Calculated properties

r2SCAN meta-GGA gives V_Te–V_Te in zinc-blende cadmium telluride (q = +2) (remark: such values missed their lab check, which had only other elements) a ΔEB(Cd 3d) w.r.t. perfect bulk (initial-state approx., 1 atom, 1.4 Å from defect center) of 0.18 eV, an initial-state Te 3d BE shift vs. the perfect crystal (avg. of 2 atoms, 3.2 Å from defect center) of 0.27 eV, a ΔEB(Cd 3d) w.r.t. perfect bulk (initial-state approx., 1 atom, 4.0 Å from defect center) of 0.22 eV, an initial-state Cd 3d BE shift vs. the perfect crystal (avg. of 2 atoms, 4.4 Å from defect center) of 0.85 eV, an initial-state Te 3d BE shift vs. the perfect crystal (avg. of 2 atoms, 4.7 Å from defect center) of 0.76 eV and an initial-state Cd 3d BE shift vs. the perfect crystal (avg. of 2 atoms, 4.9 Å from defect center) of 0.91 eV.